Simulation summary

At the DFT-LDA level, Fe4MnPdPt2Ni8 [Fmm2, #42] (remark: doubtful: it includes the strain energy of another functional's geometry) shows a Fe2PdPtNi4–Fe2MnPtNi4 mixing energy (Pmm2 endmembers as reference) of 6.653 meV atom⁻¹.